PBE predicts that CuPt-ordered AsGa2P has a cell length a of 3.978 angstrom, a cell length c of 19.50 angstrom, a crystal density of 4.572 g cm⁻³ and an average distance from each atom to its closest neighbor of 2.412 angstrom.